Computed values

According to HSE06, a H interstitial defect complexed with a missing Mg atom in magnesia (MgO) (charge 0, spin 1/2, about C4v symmetry, nucleus: Mg with 6 O at 2.01 to 2.23 Å, 2.23 Å from the atom with the most spin) (remark: HSE06, which gave the structure, may spread the hole too far; the isotropic part lacks core polarization) has an isotropic hyperfine constant a(²⁵Mg) of 5.64 MHz and a b(²⁵Mg) = (A∥ − a)/2 of -0.81 MHz.
At the ωB97X-D3(BJ) level, gaseous TaH2Cl (name: chlorodihydridotantalum) shows a zero-point energy of 0.332 eV.